DFT results

ωB97X-D3(BJ) gives the post-reaction complex of the gas-phase protolysis ReF6 + (CH3)2NNH2 → Re(CH3N(CH3)NH)F5 + HF (doublet state) a Re–F distance (bond broken in the reaction) of 3.66 Å, a Mayer bond index of the Re-F bond that the reaction cleaves of 0.03, a H–N distance (bond broken in the reaction) of 2.66 Å, a Mayer bond index of the H-N bond that the reaction cleaves of 0.00, a rhenium–nitrogen distance for the bond that the reaction forms of 1.99 Å and a Mayer bond order of the new Re–N bond made by the reaction of 1.66.